Simulation summary

LAK on r2SCAN geometries gives an O atom (neighbours Ga at 1.83 Å (which has 5 O), Ga at 1.83 Å (4 O), Ga at 1.93 Å (4 O); 2.93 Å from the defect) at an O vacancy holding one H (charge 0; as H on metal; the missing O was bonded to 3 Ga; nearest metals Ga at 1.6 Å, Ga at 1.8 Å, Ga at 2.3 Å, Ga at 3.3 Å and Ga at 3.7 Å) in Ga2O3 with an amorphous structure (remark: a learned potential made the glass; this form is never the stable one in HSE06) a net s spin on the atom (in its PAW sphere) of 0.011 electrons and a net p spin on the atom (in its PAW sphere) of 0.044 electrons.
HSE06 on r2SCAN geometries gives a Zn atom (neighbours O at 1.93, 2.04 and 2.04 Å; H at 1.69 Å; nearest metal Zn at 2.70 Å; 1.69 Å from the defect) at an O vacancy holding one H (charge 0; as H on metal; the missing O was bonded to 1 Ga and 3 Zn; nearest metals Zn at 1.7 Å, Zn at 1.9 Å, Ga at 2.1 Å, Zn at 2.2 Å and In at 3.4 Å) in InGaZnO4 with an amorphous structure (remark: a learned potential made the glass; it may ionize in a larger cell; this form is never the stable one in HSE06) a net s spin on the atom (in its PAW sphere) of -0.002 electrons, a net p spin on the atom (in its PAW sphere) of 0.017 electrons and a net d spin on the atom (in its PAW sphere) of 0.025 electrons.
HSE06 on r2SCAN geometries gives an O atom (neighbours Ga at 1.93 Å (which has 4 O), Zn at 1.99 Å (4 O), Ga at 2.06 Å (3 O), Ga at 2.19 Å (5 O); 3.43 Å from the defect) at an O vacancy holding one H (charge 0; as H on metal; the missing O was bonded to 2 Ga and 1 Zn; nearest metals Ga at 1.8 Å, Ga at 1.8 Å, Ga at 3.5 Å, Zn at 3.6 Å and Zn at 3.6 Å) in amorphous GaZnO_x (Ga/Zn = 1/1) (remark: a learned potential made the glass; this form is never the stable one in HSE06) a net s spin on the atom (in its PAW sphere) of 0.013 electrons and a net p spin on the atom (in its PAW sphere) of 0.071 electrons.
LAK on r2SCAN geometries predicts that an In atom (neighbours O at 2.01, 2.05, 2.12, 2.14 and 2.35 Å; nearest metal Ga at 2.99 Å; 5.05 Å from the defect) at an O vacancy with one H 3.1 Å away (charge 0; as a hydroxyl; the missing O was bonded to 1 In and 2 Ga; the metals nearest to the vacant site are Ga at 1.5 Å, Ga at 1.5 Å, Ga at 3.0 Å, In at 3.0 Å and In at 3.4 Å) in amorphous In-Ga oxide (In:Ga = 1:5) (remark: a learned potential made the glass; this form is never the stable one in HSE06) has a net s spin on the atom (in its PAW sphere) of 0.008 electrons, a net p spin on the atom (in its PAW sphere) of -0.001 electrons and a net d spin on the atom (in its PAW sphere) of 0.002 electrons.